Computed values

HfO2 (polar orthorhombic, No. 29) doped with Si and Ce on 3.12% and 3.12% of the cation sites respectively, unstressed, one Hf30SiCeO64 SQS, uniform polarization inversion, SA-type oxygen displacement across the cation planes, Pbcm structure on the path
functional: LDA
remark: not checked against measurements
ferroelectric switching barrier: 164.7 meV per formula unit
energy of the switched state relative to the initial state, with the dopant sites unchanged: 2.4 meV per formula unit
½ΔP on switching, c-axis component: 72.8 μC cm⁻²

wurtzite ZnO doped with Ga (8.33% of cation sites), charge-compensated by cation vacancies (4.17% of cation sites), zero pressure, single Zn42Ga4O48 SQS realization, lowest switching path found with all atoms free to move independently, 48 f.u.
functional: r²SCAN+rVV10
remark: not checked against measurements
ferroelectric switching barrier: 49.3 meV per formula unit

Tm-substituted polar orthorhombic HfO2 with Tm on 6.25% of cation sites and 1.56% of the O sites vacant to compensate it, stress-free, one SQS (Hf30Tm2O63), homogeneous switching, polar layers become spacers and spacers become polar
functional: r2SCAN
remark: not checked against measurements; another path to the same state is lower
ferroelectric switching barrier: 71.3 meV per formula unit

wurtzite AlN co-doped with Li (4.17% of cation sites) and Ta (4.17% of cation sites), zero pressure, single Al44Li2Ta2N48 SQS realization, lowest switching path found with all atoms free to move independently, 48 f.u.
functional: PBEsol
remark: not checked against measurements
ferroelectric switching barrier: 75.2 meV per formula unit